Task: estimate the r²SCAN on r²SCAN+rVV10 geometries result for a C atom (in C4H9O2Sb; bonded to 2 H, O and C) of the adsorbed product of the step O-Sb(OEt)2* + H → O-Sb(OEt)(OCHMe)* + H2 (earlier: Sb(OEt)3 binds at O-H and loses OEt as EtOH) on low-cristobalite SiO2 (101) facet terminated by single silanols at 4.9/nm² (adsorbed at an areal density of 0.61/nm²) (remark: the product may have lower forms).
Answer: atoms-in-molecules (AIM) charge on C in the ground state 0.50 e

Q: What does r²SCAN on r²SCAN+rVV10 geometries give for a C atom (bonded to O and W; one of 5 alike) of intact adsorbed W(CO)6 on bare monoclinic HfO2(-111) (coverage 0.76 per nm²)?
A: The atoms-in-molecules (AIM) charge on C in the ground state is 0.92 e, the Bader charge of C with the core hole (hole charge included) is 0.38 e, the number of electrons gained by the adsorbate on core-hole formation from Bader analysis, which overestimates the charge transfer is 0.16 and the range of initial-state C 1s core-level shifts among like atoms (max − min) is 0.51 eV.